DFT results

| crystal | symmetry | case | theory | remark | density of states within about 0.2 eV of the Fermi level [states/eV per atom] |
|---|---|---|---|---|---|
| HfMoSi₂C₄ | P3m1 | +2% equibiaxial strain in (0001) | rev-vdW-DF2 | doubtful: the average over energy may be far from the value at the Fermi level itself, and can even change the other way | 0.335 |